DFT results

| Crystal | Space group | System | Method | Remark | Result |
|---|---|---|---|---|---|
| intermetallic Pt5In | - | slab model of the (010) surface, roughly 8 Å in thickness, a {110} face of the cubic parent, outermost platinum substituted with palladium | MS-PBEl | - | density of states within about 0.2 eV of the Fermi energy 1.200 states/eV per atom |
| orthorhombic intermetallic MgNiIn(100) surface | Pnma, orthorhombic | 17.0 Å slab | DFT-LDA | - | density of states within about 0.2 eV of the Fermi energy 0.551 states/eV per atom |
| tetragonal intermetallic CaY2Cu | P4/mmm, tetragonal | - | r2SCAN+SOC | - | density of states within about 0.2 eV of the Fermi energy 0.942 states/eV per atom; ⟨vF⟩ 2.916 10⁵ m/s |
| β-WB(100) surface | Cmcm, orthorhombic | 6.3 Å slab | r2SCAN+rVV10 | - | density of states within about 0.2 eV of the Fermi energy 0.402 states/eV per atom |
| orthorhombic intermetallic Au4CuGa(100) surface | Cmmm, orthorhombic | 8.3 Å slab | r2SCAN+rVV10 | - | density of states within about 0.2 eV of the Fermi energy 0.271 states/eV per atom |
| tetragonal intermetallic Ru2Ni2Cu | I4/mmm, tetragonal | - | LDA (VWN) | - | density of states within about 0.2 eV of the Fermi energy 0.897 states/eV per atom |
| monoclinic intermetallic Fe7Ni3(100) surface | C2/m, monoclinic | 6.3 Å slab | DFT (PBEsol) | - | density of states within about 0.2 eV of the Fermi energy 1.214 states/eV per atom; largest single-site spin moment (m_max) 2.924 μB |
| rhombohedral strontium gold silicide (SrAu6Si) | R-3m, rhombohedral | (10-10) slab, 9.7 Å slab | BEEF-vdW | doubtful | density of states within about 0.2 eV of the Fermi energy 0.355 states/eV per atom |
| Mg3Si2 | - | (100) film, about 8 Å thick, with Zn for the outermost Mg | r2SCAN meta-GGA | - | density of states within about 0.2 eV of the Fermi energy 0.274 states/eV per atom |
| Pt3Ag2 | P-3m1 | (10-11) surface, 9.4 Å film | SOGGA | - | density of states within about 0.2 eV of the Fermi energy 0.879 states/eV per atom |
| tetragonal scandium hafnium nitride (ScHf4N4) | I4/m, tetragonal | (001) slab, 9.0 Å slab | MS-B86bl | - | density of states within about 0.2 eV of the Fermi energy 0.405 states/eV per atom |
| orthorhombic intermetallic TaIr5(010) surface | Cmmm, orthorhombic | 5.8 Å slab | WC | - | density of states within about 0.2 eV of the Fermi energy 0.949 states/eV per atom |